First-principles data

amorphous Si3N4 with 4.3 NH2 and 4.3 NH per nm², C atom (in C2H6In; bonded to 3 H and In; one of 2 alike) of reacted InMe3 (split into C2H6In (on N) and CH3 (on Si)), coverage 0.86 per nm² | HSE06 ΔSCF on r²SCAN+rVV10 geometries (remark: its lab check passed, but had no case like this; one small patch, and a learned potential made the glass; the surface is metastable, as it has a lower form; other products may be lower) | EB(C 1s) (adsorbate-free surface E_vac = 0, calibrated to one experimental line): 288.06 eV
α-cristobalite SiO2(101) with 4.9 single silanols per nm², C atom (bonded to 3 H and C; one of 4 alike) of intact adsorbed Hf(OEt)4, coverage 0.61 per nm² | r²SCAN ΔSCF on r²SCAN+rVV10 geometries (remark: its lab check passed, but had no case like this; at best metastable, as a reacted form is lower) | EB(C 1s) (adsorbate-free surface E_vac = 0, calibrated to one experimental line): 290.11 eV
uncovered (111) face of iridium, C atom (bonded to O and 2 C, and to Ir of the surface; C-O 1.40 Å, C-C 1.44 to 1.52 Å, C-surface Ir 2.12 Å) of intact adsorbed hexafluoroacetylacetone (enol), adsorbed at a surface density of 0.98 × 10¹⁴ per cm² | RPBE ΔSCF on r²SCAN+rVV10 geometries (remark: its lab check passed, but had no case like this) | EB(C 1s) (EF = 0, calibrated to one experimental line): 285.98 eV
uncovered (111) face of copper, C atom (bonded to H, 2 C and Hf; one of 10 alike) of intact adsorbed HfCp2Cl2, adsorbed at a surface density of 1.14 × 10¹⁴ per cm² | PBEsol ΔSCF on r²SCAN+rVV10 geometries (remark: its lab check passed, but had no case like this) | EB(C 1s) (EF = 0, calibrated to one experimental line): 284.81 eV
uncovered (111) face of rhodium, C atom (bonded to 3 H and Si; one of 3 alike) of intact adsorbed SiMe3Cl, adsorbed at a surface density of 1.01 × 10¹⁴ per cm² | r²SCAN ΔSCF on r²SCAN+rVV10 geometries (remark: its lab check passed, but had no case like this; at best metastable, as a reacted form is lower; the hole is probably overscreened in this small cell) | EB(C 1s) (EF = 0, calibrated to one experimental line): 284.08 eV
bare Mo(110), C atom (bonded to H and 2 C, and to Mo of the surface; C-C 1.44 to 1.47 Å, C-surface Mo 2.46 Å) of intact adsorbed thiophene, coverage 0.89 per nm² | PBEsol ΔSCF on r²SCAN+rVV10 geometries (remark: its lab check passed, but had no case like this; at best metastable, as a reacted form is lower) | EB(C 1s) (EF = 0, calibrated to one experimental line): 284.72 eV
(-111)-oriented monoclinic HfO2 after surface hydroxylation (2.3 × 10¹⁴ terminal and 2.3 × 10¹⁴ bridging OH groups/cm²), C atom (bonded to H and 2 C; one of 2 alike) of intact adsorbed thiophene, adsorbed at a surface density of 0.76 × 10¹⁴ per cm² | HSE06 ΔSCF on r²SCAN+rVV10 geometries (remark: its lab check passed, but had no case like this) | EB(C 1s) (adsorbate-free surface E_vac = 0, calibrated to one experimental line): 290.02 eV
pristine CoSi2(111) terminated by a complete Si–Co–Si triple layer, C atom (in C5O5W; bonded to O and W; one of 5 alike) of reacted W(CO)6 (split into C5O5W (on Co and Si) and CO (on Co)), adsorbed at a surface density of 0.91 × 10¹⁴ per cm² | PBEsol ΔSCF on r²SCAN+rVV10 geometries (remark: its lab check passed, but had no case like this; other products may be lower) | EB(C 1s) (EF = 0, calibrated to one experimental line): 286.06 eV